{"formula": "CdBe3Se4 (cadmium beryllium selenide)", "sg": "I-42m, no. 121", "case": "carriers: holes", "xc": "a model fitted to full electron-phonon transport (PBEsol, on bands fitted to HSE06's, with spin-orbit coupling)", "p-type PF_max (averaged over directions, model fitted to full electron-phonon matrix elements) [μW/(cm K²)]": 7.1}
{"formula": "AlLiSi2C3", "sg": "Cmc2_1, no. 36", "case": "carriers: holes", "xc": "a model fitted to full electron-phonon transport (PBEsol, on bands fitted to HSE06's)", "p-type PF_max (averaged over directions, model fitted to full electron-phonon matrix elements) [μW/(cm K²)]": 25}
{"formula": "GaSbSe", "sg": "Pnma, no. 62", "case": "carriers: holes", "xc": "a model fitted to full electron-phonon transport (PBEsol, on bands fitted to HSE06's, with spin-orbit coupling)", "remark": "not converged", "p-type PF_max (averaged over directions, model fitted to full electron-phonon matrix elements) [μW/(cm K²)]": 15}
{"formula": "Be5Te4S", "sg": "P2_1, no. 4", "xc": "a model fitted to full electron-phonon transport (PBEsol, on bands fitted to HSE06's, with spin-orbit coupling)", "p-type PF_max (averaged over directions, model fitted to full electron-phonon matrix elements) [μW/(cm K²)]": 18}
{"formula": "ZrPtGe (zirconium platinum germanide)", "sg": "F-43m, no. 216", "case": "carriers: holes", "xc": "a model fitted to full electron-phonon transport (PBEsol, on bands fitted to HSE06's, with spin-orbit coupling)", "p-type PF_max (averaged over directions, model fitted to full electron-phonon matrix elements) [μW/(cm K²)]": 29}
{"formula": "HgCd2BeTe4 (mercury cadmium beryllium telluride)", "sg": "Pmm2, no. 25", "case": "carriers: holes", "xc": "a model fitted to full electron-phonon transport (PBEsol, on bands fitted to HSE06's, with spin-orbit coupling)", "p-type PF_max (averaged over directions, model fitted to full electron-phonon matrix elements) [μW/(cm K²)]": 8.0}
{"formula": "Bi2OSe2", "sg": "P4/nmm, no. 129", "case": "carriers: holes", "xc": "a model fitted to full electron-phonon transport (PBEsol, on bands fitted to HSE06's, with spin-orbit coupling)", "p-type PF_max (averaged over directions, model fitted to full electron-phonon matrix elements) [μW/(cm K²)]": 33}
{"formula": "MoWSe2S2", "sg": "P-6m2, no. 187", "case": "carriers: holes", "xc": "a model fitted to full electron-phonon transport (PBEsol, on bands fitted to HSE06's, with spin-orbit coupling)", "p-type PF_max (averaged over directions, model fitted to full electron-phonon matrix elements) [μW/(cm K²)]": 59}
{"formula": "WMoS4 (tungsten molybdenum sulfide)", "sg": "Pmma, no. 51", "case": "carriers: holes", "xc": "a model fitted to full electron-phonon transport (PBEsol, on bands fitted to HSE06's)", "p-type PF_max (averaged over directions, model fitted to full electron-phonon matrix elements) [μW/(cm K²)]": 0.7}
{"formula": "GeSi", "sg": "R-3m", "xc": "a model fitted to full electron-phonon transport (PBEsol, on bands fitted to HSE06's, with spin-orbit coupling)", "p-type PF_max (averaged over directions, model fitted to full electron-phonon matrix elements) [μW/(cm K²)]": 43}
{"formula": "Li-Ta-Ir-In compound LiTaIrIn", "sg": "F-43m, no. 216", "case": "carriers: holes", "xc": "a model fitted to full electron-phonon transport (PBEsol, on bands fitted to HSE06's, with spin-orbit coupling)", "p-type PF_max (averaged over directions, model fitted to full electron-phonon matrix elements) [μW/(cm K²)]": 50}
{"formula": "Hg2GeSe4", "sg": "I-4, no. 82", "case": "carriers: holes", "xc": "a model fitted to full electron-phonon transport (PBEsol, on bands fitted to HSE06's, with spin-orbit coupling)", "p-type PF_max (averaged over directions, model fitted to full electron-phonon matrix elements) [μW/(cm K²)]": 9.7}
{"formula": "WBSe3", "sg": "P-3m1, no. 164", "case": "carriers: holes", "xc": "a model fitted to full electron-phonon transport (PBEsol, on bands fitted to HSE06's, with spin-orbit coupling)", "p-type PF_max (averaged over directions, model fitted to full electron-phonon matrix elements) [μW/(cm K²)]": 18}
{"formula": "PtGeS", "sg": "P2_13, no. 198", "case": "carriers: both", "xc": "a model fitted to full electron-phonon transport (PBEsol, on bands fitted to HSE06's, with spin-orbit coupling)", "p-type PF_max (averaged over directions, model fitted to full electron-phonon matrix elements) [μW/(cm K²)]": 59}